Calculated properties

Q: What does r2SCAN+rVV10 give for a (0001) slab of rhombohedral Cs2InGaF6 [R-3m] (a different cut) (remark: may be polar)?
A: The surface energy is 0.30 J/m2.